Computed values

| formula | symmetry | system | functional | remark | Ga 2p core-level binding energy shift from the defect-free crystal [eV] |
|---|---|---|---|---|---|
| GaInO₄Zn | P2/m | platinum atom occupying a gallium lattice site (Pt_Ga), Ga and Zn ordered in rows, charge +1, atom: Ga with 5 O at 1.89 to 2.19 Å, 3.2 Å from the defect | PBEsol ΔSCF on r2SCAN geometries | such values missed their lab check, which had only other elements | 0.54 |